Simulation summary

According to r2SCAN, monoclinic MgGa₂Te₂Se₂ (C2) has a lattice thermal conductivity along the most conductive direction at room temperature (BTE, r2SCAN) of 6.07 W m⁻¹ K⁻¹.

According to r²SCANh, tetragonal ZnInGaSe₄ (I4̄) has a volume per atom of 26 Å³/atom.

At the r2SCAN level, orthorhombic Sc₅As₄Te (Immm) shows a computed E_gap of 0.0 eV.

At the a model fitted to full electron-phonon transport (PBEsol, on bands fitted to HSE06's) level, tetragonal ordered Mg₀.₂₅Zn₀.₇₅Se (I4̄2m) shows an optimized power factor S²σ for electron doping (directional mean, model calibrated on full matrix elements) of 4.8 μW/(cm K²).

At the r2SCAN level, MnPd6Tl (I4mm) shows a volume per atom of 16 Å³/atom.

At the r2SCAN level, the orthorhombic Mn₃Al₂B₂ (150) surface (Cmmm) shows a work function of 4.9 eV.

At the r²SCAN, from the optical spectrum level, Sr3Pd2P3 (P-62m) shows an ωp,intra of 3.29 eV.

According to r2SCAN, monoclinic lithium metaarsenate (LiAsO₃) (C2/c) has a shear modulus of elasticity of 33 GPa and an E-modulus of 83 GPa.

At the r2SCAN level, the (011̄2) surface plane of rhombohedral zinc hexafluorostannate (ZnSnF₆) (R3̄) shows a surface formation energy of 0.4 J m⁻².

According to r2SCAN, monoclinic La₂CrO₆ (C2/c) has a lattice thermal conductivity along the most conductive direction at room temperature (BTE, r2SCAN) of 2.62 W m⁻¹ K⁻¹.

At the HSE06 level, trigonal CaBi₂O₆ (P3̄1m) shows a computed E_gap of 2.8 eV.

According to r2SCAN, tetragonal HfPd₁₅Pb₄ (P4/mmm) has a ΔHf of -0.4 eV per atom.

At the perturbation theory (r²SCAN) level, cubic ordered BeTe₀.₇₅Se₀.₂₅ (P4̄3m) (temperature: 300, bands: hse06, carriers: electrons, doping: 19) shows a high-frequency dielectric constant ε∞ used in the AMSET calculation of 6.6.

At the r²SCAN+rVV10 level, orthorhombic Cs₂SnTe₄ (Pnma) shows a BTE-calculated LTC along the a axis at room temperature using r2SCAN of 0.30 W m⁻¹ K⁻¹, a lattice thermal conductivity along the b axis at room temperature (BTE, r2SCAN) of 0.47 W m⁻¹ K⁻¹, a lattice contribution to the c-axis thermal conductivity at room temperature from Boltzmann transport theory at the r2SCAN level of 0.40 W m⁻¹ K⁻¹, a phonon mean free path at 50% cumulative lattice thermal conductivity at room temperature (BTE, r2SCAN) of 8.9 nm, a κL (avg., isotopically pure, 300 K, r2SCAN-BTE) of 0.39 W m⁻¹ K⁻¹ and a r2SCAN BTE 4ph share of heat-carrying phonon scattering at room temperature of 11.0 %.

According to r²SCAN+rVV10, orthorhombic BiIn₂Te₃ (Immm) has a second-highest principal plasma energy divided by the highest of 0.86, a planar-surface αs of 36 %, a visible light transmittance of a film 10 nm thick of 18 %, a −ε1/ε2 at 633 nm of 0.16, a R(633 nm) of 60 % and a difference in %R between polarizations (λ = 633 nm) of 12 points.

According to revTPSS, tetragonal KNi₂Se₂ (I4/mmm) (remark: the magnetic order is undecided) has a magnetization M of 0.4 μB/atom.

According to isotropic Eliashberg theory in PBEsol, orthorhombic ScPt₂Si (Pnma) has a superconducting transition temperature from isotropic Eliashberg theory of 0.0 K.

According to r2SCAN, Fe11Co5 (P4/mmm) has a bulk modulus K of 197 GPa.

At the r2SCAN level, orthorhombic YPdGa₂ (Cmcm) shows a magnetization M of 0.0 μB/atom.

At the r2SCAN level, trigonal ZrGe₂O₆ (P3̄1m) shows a BTE-calculated LTC along the a axis at 600 K using r2SCAN of 8.44 W m⁻¹ K⁻¹, a lattice thermal conductivity along the b axis at 600 K (BTE, r2SCAN) of 8.44 W m⁻¹ K⁻¹, a lattice contribution to the c-axis thermal conductivity at 600 K from Boltzmann transport theory at the r2SCAN level of 7.49 W m⁻¹ K⁻¹, a phonon mean free path at 50% cumulative lattice thermal conductivity at 600 K (BTE, r2SCAN) of 18.9 nm, a κL (avg., isotopically pure, 600 K, r2SCAN-BTE) of 8.20 W m⁻¹ K⁻¹ and a r2SCAN BTE 4ph share of heat-carrying phonon scattering at T = 600 K of 4.9 %.

At the PBEsol level, rhombohedral Cu₂MnTi₃Se₈ (R3̄m) shows a mean spin polarization of the phonon-limited electrical conductivity of -8 %, a max. current spin polarization P_max over all directions (e–ph scattering only) of 17 %, a magnitude of the mean phonon-limited current spin polarization of 8 % and a ρph(300 K) along the most conductive axis of 132.85 μΩ·cm.

According to r2SCAN, the hexagonal ZrTi₂ (303̄1) surface (P6/mmm) has a work function of 3.2 eV.

At the r²SCAN+rVV10 level, the (321) surface of SrLa2Se4 (I-42d) shows a surface formation energy of 0.8 J m⁻².

At the r2SCAN level, orthorhombic Y₂GaAs (Cmcm) shows a ρph(300 K) along the best-conducting direction (r2SCAN, SOC-corrected where applicable) of 27.75 μΩ·cm.